DFT results

| crystal | symmetry | system | functional | remark | result | experiment |
|---|---|---|---|---|---|---|
| ordered In$_{0.5}$Al$_{0.5}$Se | Cc | - | BEEF-vdW | - | hole effective mass (harmonic mean over directions) 0.544 m0 | - |
| Sn4GeSSe9 | Cm | - | optB88-vdW | - | hole effective mass (harmonic mean over directions) 0.407 m0 | - |
| Al3 Ba4 H4 In1 Sn4 | P3m1 | - | DFT-PBEsol | doubtful: two programs disagree under PBEsol | hole effective mass (harmonic mean over directions) 0.150 m0 | - |
| Br1 Ga1 S1 | Pmn2$_1$ | - | HISS+SOC | doubtful | hole effective mass (harmonic mean over directions) 0.812 m0 | - |
| As1 O6 Sb1 Sr2 | C2/m | - | DFT-r2SCAN | doubtful | hole effective mass (harmonic mean over directions) 0.765 m0 | - |
| Al4 Mg1 O8 Zn1 | Amm2 | - | DFT-PBEsol | - | hole effective mass (harmonic mean over directions) 1.959 m0; VRH shear modulus G 98.86 GPa; VRH Young's modulus 256.8 GPa; highest zone-center phonon frequency of the computed cell 768.2 cm⁻¹; ΔE$_{mix}$ vs. Cmcm MgAl$_2$O$_4$ and Cmcm ZnAl$_2$O$_4$ -0.109 meV atom⁻¹; Hill-averaged Poisson ratio 0.299 | - |
| Cs2 Pb2 S1 Te2 | C2/m | - | GAM | - | hole effective mass (harmonic mean over directions) 1.329 m0 | - |
| AgCuHgSiS4 | I-4 | - | r2SCAN+D3(BJ)-ATM | - | hole effective mass (harmonic mean over directions) 0.445 m0 | - |
| Ba1 Ca3 O6 Pd2 | C2 | - | vdW-DF-cx | - | hole effective mass (harmonic mean over directions) 1.881 m0 | - |
| S4 Sn1 Te1 | Pmn2$_1$ | sheet, 3 layers | rVV10 | - | hole effective mass (harmonic mean over directions) 0.648 m0 | - |
| Hf1 Mo4 O16 Zr1 | C2/m | - | r2SCAN+D3(BJ) | - | hole effective mass (harmonic mean over directions) 2.198 m0; ΔE$_{mix}$ vs. C2/m ZrMo$_2$O$_8$ and C2/m HfMo$_2$O$_8$ 0.125 meV atom⁻¹ | - |
| Ag2 Bi1 K4 Sb1 | Amm2 | - | N12 | - | hole effective mass (harmonic mean over directions) 1.263 m0 | - |
| Cs4Li4Se3S | Cm | - | DFT-PBEsol | doubtful: it relaxed to a cell whose proportions differ from the given one's by over 8% | hole effective mass (harmonic mean over directions) 1.195 m0; ΔE$_{mix}$ vs. Cmcm CsLiSe and Cmcm CsLiS 0.947 meV atom⁻¹ | - |
| O2 Pd1 Rb2 | Cmc2$_1$ | - | MS1 | - | hole effective mass (harmonic mean over directions) 2.242 m0 | - |
| Mo1 Se2 Te2 W1 | Cm | sheet, 2 layers | r2SCAN-L | - | hole effective mass (harmonic mean over directions) 0.572 m0 | - |
| α-SnS | Pnma | - | r2SCAN+rVV10 | - | hole effective mass (harmonic mean over directions) 0.378 m0 | hole mass 0.95 m_e (orthorhombic, density-of-states) |